Simulation summary

Compound & Space group & System & measured & Theory & Remark & Result \\
\hline
CaCrH6 & R-3 & - & - & HSE06 & - & density of states within about 0.2 eV of the Fermi energy 0.099 states/eV per atom; electron spin polarization in an energy window around EF -5.93 %; largest single-site spin moment (m_max) 2.341 μ_B \\
Bi2SnTeSe4 & P1 & - & - & GW (G0W0@HSE06) & - & calculated minimum vertical band gap 1.546 eV \\
Ag4Au5Sb & P3m1 & - & - & HISS & - & calculated band gap Eg 0.0 eV \\
Mg2SiGeO6 & P1 & +0.75% uniaxial strain along [001] & - & HSE06@PBE & - & calculated band gap Eg 2.6 eV \\
VZn5Ag2 & I4/mmm & - & - & HSE06 & - & calculated band gap Eg 0.0 eV \\
Bi2Sc3VZr3 & P-62m & - & - & HSE12 & - & mean atomic volume 23 Å^3/atom \\
AlFe4Hf3 & R-3m & - & - & LAK & doubtful: it includes the strain energy of another functional's geometry & enthalpy of formation 0.1 eV/atom \\
AgY4Zn & P4/mmm & - & - & MACE-MPA-0 (machine-learned potential) & - & enthalpy of formation -0.2 eV/atom \\
AlAu6In & P4/mmm & - & - & HSE12s & - & density of states within about 0.2 eV of the Fermi energy 0.286 states/eV per atom \\
Ca2O6WZn & R3 & - & - & LDA & doubtful: it includes the strain energy of another functional's geometry & enthalpy of formation -2.8 eV/atom \\
TiMo5Ge2 & P-4m2 & at 12 GPa & - & LDA & - & density of states within about 0.2 eV of the Fermi energy 0.449 states/eV per atom \\
MgO4Sr3 & Pm-3m & - & - & r2SCAN+SOC & - & mean atomic volume 16 Å^3/atom \\
Hg2S7Zn5 & I-4m2 & - & - & HSE12s+SOC & - & calculated band gap Eg 1.8 eV \\
AlScSnZn & Pmmm & - & - & PBEsol & without LO-TO splitting & maximum zone-center phonon frequency (no LO-TO splitting) 296 cm-1 \\
Cu3Ti & Pm-3m & - & - & MACE-MPA-0 (machine-learned potential) & - & K0 112 GPa \\
HfMg2N4Zr & P2/m & - & - & HSE06 & - & calculated minimum vertical band gap 2.114 eV \\
Al3Ge2NbO14Sr3 & P321 & - & - & r2SCAN & - & calculated minimum vertical band gap 4.459 eV \\
AuO8P3 & C2/m & - & - & AM05 & - & enthalpy of formation -1.7 eV/atom \\
LiNaS2Zn & P3m1 & - & - & TASK & - & hole effective mass (harmonic mean over directions) 0.964 m_e \\
CoLaSb & I41md & - & - & HSE06 & doubtful: it relaxed to a cell whose proportions differ from the given one's by over 8% & density of states within about 0.2 eV of the Fermi energy 0.420 states/eV per atom; G_Hill 37.07 GPa; Young's modulus E in the Hill approximation 97.80 GPa; elastic constant C11 132.5 GPa; elastic constant C12 58.08 GPa; elastic constant C13 68.14 GPa \\
Cu5MnNi & Cm & - & - & r2SCAN & not the ground state & net magnetic moment μ 0.6 μB per atom \\
Co2Mg4SrY & Amm2 & on the lattice of SrYMg4Pt2 & - & PBEsol+DMFT & - & largest screened d-shell local moment in the paramagnetic phase 0.615 μ_B; max. instantaneous d moment 1.400 μ_B; quasiparticle mass renormalisation 1.596 \\
La7YO12 & Pm & +0.8% biaxial strain in the (001) plane & - & HSE06 & - & calculated minimum vertical band gap 4.168 eV; strain energy 1.103 meV/atom; average in-plane stress (tensile positive) 1.592 GPa \\
FePd6Cu & P4/mmm & - & - & EAM (force field) & - & mean atomic volume 14 Å^3/atom \\
HfN & P-62m & +1.5% biaxial strain in the (0001) plane & - & MS2 & - & density of states within about 0.2 eV of the Fermi energy 0.622 states/eV per atom \\
Cu5Zn4In & P4/mmm & - & - & PBEsol & - & density of states within about 0.2 eV of the Fermi energy 0.229 states/eV per atom \\
Cd2InSc3 & P4/mmm & - & - & PBEsol & without LO-TO splitting & maximum zone-center phonon frequency (no LO-TO splitting) 201 cm-1 \\
Mo2Se2Te4Ti & P3m1 & - & - & r2SCAN+rVV10 & - & enthalpy of formation -0.6 eV/atom \\
AgAl4Co3 & Im-3m & - & - & MACE-MPA-0 (machine-learned potential) & - & vL (polycrystal) 6.523 km s⁻¹; polycrystalline transverse sound velocity 3.577 km s⁻¹; Debye temperature (elastic) 508.0 K \\
Zr4AsSe5 & C2/m & -1.2% biaxial strain in the (001) plane & - & PBEsol & - & mean atomic volume 22 Å^3/atom \\
As2O3 & R3m & - & As2O3 (monoclinic, P21/c): band gap = 4.0 eV & vdW-DF2 & doubtful: it relaxed to a cell whose proportions differ from the given one's by over 8% & calculated minimum vertical band gap 2.486 eV \\
Ag4Ba2InSn3 & P-4m2 & - & - & PET-OMAD-S (machine-learned potential) & without LO-TO splitting & maximum zone-center phonon frequency (no LO-TO splitting) 160 cm-1 \\